With DFT-LDA, we obtain for a 3-layer stack of InSe in AbbA BccB AbbA stacking (stacking written from the bottom layer up, anion sites capitalized, field-effect doping with two symmetric gates, 300 K electronic temperature, no relaxation upon doping, top vacuum referenced to bottom vacuum, both extrapolated to the midpoint between the two surface atomic planes) (remark: the same calculation in r2SCAN+rVV10 missed its lab check) an electrostatic potential step at ne = 3×10¹³ cm⁻² of 0.1 mV.
Calculations on a Hf atom (in C6H16HfN2; bonded to 2 N, and to 2 O of the surface) of the adsorbed product of the step O-Hf(NEtMe)3* + H → O-Hf(NEtMe)2* + HNEtMe (earlier: Hf(NEtMe)4 binds at O-H and loses NEtMe as HNEtMe) on (101)-oriented α-cristobalite SiO₂ with a single-silanol surface concentration of 4.9 × 10¹⁴ cm⁻² (adsorbed at an areal density of 0.61/nm²) with PBEsol ΔSCF on r²SCAN+rVV10 geometries (remark: its lab check passed, but had no case like this; its calibration, in a metal, may not carry over; the product may have lower forms; about the mean of a spin-split line; less sure for a transition metal in a compound) yield a Hf 4f7/2 core-level binding energy (CLBE, from the surface's pre-adsorption vacuum level, aligned to one measured peak) of 20.71 eV.
Calculations on a pair of neutral I and Cs atoms in vacuum (lowest-energy state found, zero impact parameter, as a function of c.m. collision energy) with scalar-relativistic PBE0 (remark: not checked against measurements) yield a closest-approach distance at 1000 eV of 0.753 Å and a closest-approach distance at 3000 eV of 0.539 Å.
Calculations on a slab model of the tetragonal ZrO₂ (112) surface (P42/nmc, free-standing, 8 cation layers) (indexed with a = 3.6 Å, b = 3.6 Å, c = 5.2 Å, coverage of 1 H₂O per 37 Å² on each surface) with one-shot HSE06 on r²SCAN+rVV10 orbitals and geometries (remark: not checked against measurements) yield an energy of the parent bulk crystal relative to the bulk monoclinic (P21/c) phase of 96.6 meV per cation.
With rev-vdW-DF2, we obtain for the reaction H2* → 2 H* on Ru(0001) precovered with 2.5 chd per nm² (1.59 nm² cell, chd: 1,3-cyclohexadiene) (remark: this method missed its lab check on clean surfaces' barriers) an activation energy of the reverse reaction from the separately adsorbed products of 0.74 eV and an apparent activation energy relative to the gas-phase reactant of -0.27 eV.
With r²SCAN+rVV10//rev-vdW-DF2, we obtain for NH₂ adsorbed on Si-terminated TiSi₂(111) (Strukturbericht C54) (remark: the same calculation in rev-vdW-DF2 missed its lab check) an energy of formation from NH₃(g) and H₂(g) of -0.83 eV.
Calculations on the gas-phase reaction RuOF4 → RuOF3 + F with optB88-vdW//PBE0-D3(BJ) (remark: not checked against measurements) yield a ΔrH(298 K) of 348.5 kJ/mol.
Calculations on SiH₂CH₃ on CsCl-structured RuSi(110), mixed Ru/Si termination with rev-vdW-DF2 (remark: this method missed its lab check) yield a formation energy (gas-phase references: CH₄, SiH₄, H₂) of -1.16 eV.